{"compound": "La₃Ir₇Rh₂", "space_group": "R3̄m, #166", "method": "DFT (PBEsol)", "bulk modulus [GPa]": 205}
{"compound": "Cr₄SnS₈", "space_group": "F4̄3m, #216", "method": "MACE-MPA-0 (machine-learned potential)", "bulk modulus [GPa]": 48}
{"compound": "Co₄PtNi₄", "space_group": "I4/mmm, #139", "method": "EAM (force field)", "bulk modulus [GPa]": 185}
{"compound": "Sr₄SiGeO₈", "space_group": "Cmmm, #65", "method": "MACE-MPA-0 (machine-learned potential)", "bulk modulus [GPa]": 122}
{"compound": "half-Heusler MnPtSn", "method": "PET-OMat-S (machine-learned potential)", "bulk modulus [GPa]": 110}
{"compound": "Hf₂Zr₃SSe₉", "space_group": "Cm, #8", "method": "PET-MAD-S 1.6+D3(BJ) (machine-learned potential)", "bulk modulus [GPa]": 35}
{"compound": "MoRu₃", "space_group": "P6₃/mmc, #194", "method": "DFT (PBEsol)", "bulk modulus [GPa]": 328}
{"compound": "Ti₅NbAl₆", "space_group": "Immm, #71", "method": "DFT (PBEsol)", "bulk modulus [GPa]": 126}